According to binary-encounter-Bethe (BEB) theory on G0W0 levels//ωB97X-D3(BJ), gaseous RuCp(CO) (name: carbonyl(cyclopentadienyl)ruthenium) (remark: not checked against measurements) has a peak total electron-impact ionization cross section of 22.6 Å² and an electron energy at the peak of the ionization cross section of 74 eV.

At the LAK on r2SCAN geometries level, an O atom (bonded to 1 In and 3 Ga; 3.97 Å from the defect) at interstitial H (charge -1; as a hydroxyl; nearest metals Ga at 2.5 Å, Ga at 2.5 Å, Ga at 2.5 Å, Ga at 2.6 Å and In at 2.8 Å) in amorphous In-Ga mixed oxide with a molar In-to-Ga ratio of 1:2 (remark: such values missed their lab check; a learned potential made the glass; metals trap two of the electrons, and in HSE06 such forms are almost never as stable as charge +1; includes a lasting rearrangement of the glass; the sign means little, as η is near 1) shows a quadrupole coupling C_Q of ¹⁷O of 2.10 MHz.

At the ωB97X-D3(BJ) level, the transition state of the gas-phase protolysis Ru(C2H5)Cp(CO)2 + CH3SH → Ru(CH3S)Cp(CO)2 + C2H6 (singlet path) shows a Ru-C distance (breaking bond) of 2.37 Å, a Ru-C Mayer bond order (breaking bond) of 0.53, a H-S distance (breaking bond) of 1.95 Å, a H-S Mayer bond order (breaking bond) of 0.42, a Ru-S distance (forming bond) of 3.51 Å and a Ru-S Mayer bond order (forming bond) of 0.07.

According to r2SCAN+rVV10, the reaction Ge-S + NH3 → Ge-NH2 + H-S of one molecule with one Ge-S bond in non-crystalline GeS2 (at one 2.23 Å bond picked as typical, with the attacked Ge bonded to 4 S, and the leaving S to 2 Ge at an angle of 109° to the bond) (remark: a learned potential made the glass) has a zero-point correction to the energy of the molecule beside the bond before it reacts (relative to the free gas and the empty glass) of 0.12 eV.

According to hybrid DFT (HSE06), N on O's site near the interface of amorphous Al2O3 on amorphous InGa3Zn2O8 (1.8 Å into the amorphous Al2O3 from interface 1, at a site bonded to 2 Al + 1 Ga) (remark: one site in one model; this method missed its lab check) has an isotropic N-14 hyperfine coupling of the atom with the most spin (charge state +2) of 35.2 MHz.

At the hybrid DFT (HSE06) level, vanadium incorporated on the silicon sublattice neighboring an interstitial hydrogen atom in 4H-CSi (#186) (4H polytype, charge +1, spin 1/2, on the quasi-cubic site of Si, about C1 symmetry, nucleus: C with 3 Si at 1.87 to 1.88 Å and 1 V at 1.92 Å, 1.92 Å from the atom with the most spin) shows an isotropic ¹³C hyperfine coupling a of -14.5 MHz, an axial ¹³C hyperfine coupling b (A∥ = a + 2b) of 2.27 MHz, a net spin on the atom (in its Voronoi cell) of -0.010 electrons, a net s spin on the atom (in its PAW sphere) of -0.002 electrons and a net p spin on the atom (in its PAW sphere) of -0.013 electrons.

At the r2SCAN+rVV10 level, one C atom on free-standing monolayer 1H-WSe2 lacking two Se atoms, one from each face and as near each other as possible (remark: r2SCAN+rVV10 missed the one such barrier measured; bonds of the sheet break open; only between two bound sites, not for getting free) shows a barrier to pass through the sheet from where it lands of 0.29 eV.

According to DFT (r2SCAN), H_i near the Al2O3/Al0.25Ga0.75N(0001) interface (2.4 Å into the Al0.25Ga0.75N from interface 2, the N face, (000-1), of Al0.25Ga0.75N against Al2O3, bonded to 1 N at charge +1, bonded to 2 Al + 1 Ga at charge -1, Fermi level at the VBM of Al0.25Ga0.75N, against H2 molecules) (remark: one site in one model; not checked against measurements) has a formation energy (charge +1) of -1.04 eV, a formation energy (charge 0) of 2.84 eV and a formation energy (charge -1) of 4.24 eV.

At the one-shot HSE06 on r2SCAN+rVV10 orbitals and geometries level, a self-supporting (101)-cut sheet of tetragonal anatase (I41/amd) TiO2 made up of 6 layers of cations (2×1 cell, bare, doped with 1 Ge for Ti per 39 Å² cell, dopants in the second cation layer) (remark: not checked against measurements; one-shot gaps come out too wide in this compound; the k-mesh can miss a band edge) shows an electron affinity (face near the dopants) of 4.19 eV, an electron affinity (far face) of 4.22 eV and a calculated band gap (counting any surface states) of 4.17 eV.

According to RPBE//rev-vdW-DF2, the formation of Al(CH3)2* and CH3* from Al(CH3)3* on the Al-terminated (110) face of Al3Ti precoated with aluminum at 17.1 at./nm² (1.4 nm² cell) (remark: the surface itself rearranges) has a reverse activation barrier from the separately adsorbed products of 0.35 eV and an energy of the transition state relative to the gas-phase reactant of 0.25 eV.

At the hybrid DFT (HSE06) level, the (Al_Zn–V_In) defect complex in GaInO4Zn (#10) (with its cations ordered, on the In site with 6 O neighbours at a mean 2.19 Å, net spin 1 μB at charge +1 and 2 μB at charge 0, in a metastable form at charge +1) (remark: the same atoms are lower as another defect; may be a broken-symmetry spin state; one charge is never the lowest (negative U); the spin is unsure; the carrier's state changes on the way, so the curve is extrapolated; the carrier changes its orbital on the way; from an extrapolated curve; such barriers missed their lab check, and real ones can be far lower) shows a classical capture barrier from the configuration-coordinate curves (electron capture at charge +1) of 0.28 eV and a Marcus capture barrier (electron capture at charge +1) of 0.37 eV.

According to DFT (r2SCAN), PdSi (#62) (MnP-type structure, axes b < a < c, in shear on (101) along [010], other stresses relaxed) has a true shear stress (at 15.8% shear strain) of 9.35 GPa and a true shear stress (at 17.5% shear strain) of 7.83 GPa.